{"compound": "tetragonal Ru₅CoNi₂", "space_group": "I4/mmm", "system": "external pressure of 4 GPa", "method": "LDA (VWN)", "density of states within about 0.2 eV of the Fermi level [states/eV per atom]": 1.224, "spin polarisation near the Fermi level [%]": -7.16, "largest spin moment on one atom [μB]": 1.049}
{"compound": "SrAg2Te2", "space_group": "P-3m1", "method": "GW (G₀W₀@r2SCAN)", "calculated band gap [eV]": 1.80}
{"compound": "Sc4CoAu2Ga", "space_group": "R-3m", "method": "DFT-r2SCAN", "elastic constant C33 [GPa]": 183.9, "elastic constant C44 [GPa]": 34.42, "Poisson's ratio (Hill average)": 0.348, "longitudinal speed of sound in a polycrystal [km/s]": 4.455, "transverse speed of sound in a polycrystal [km/s]": 2.150, "elastic Debye temperature [K]": 273.5}
{"compound": "orthorhombic C₅H₁₀CdN₄O₄S₂", "space_group": "P2₁2₁2₁", "method": "CHGNet 0.3.0+D3(BJ) (machine-learned potential)", "remark": "without LO-TO splitting", "highest zone-center phonon [cm⁻¹]": 3337}